At the r2SCAN + spin-orbit coupling level, KUO2(SO4)(OH)·H2O (P21/c) shows a valence spin splitting of 0.00 meV, a valence spin splitting coefficient α of 0.00 eV Å, a conduction spin splitting of 0.00 meV and a conduction spin splitting coefficient α of 0.00 eV Å.
According to r2SCAN + spin-orbit coupling, Sn₂CdMgRb₄ (#12) has a valence spin splitting of 0.00 meV, a valence spin splitting coefficient α of 0.00 eV Å, a conduction spin splitting of 0.00 meV and a conduction spin splitting coefficient α of 0.00 eV Å.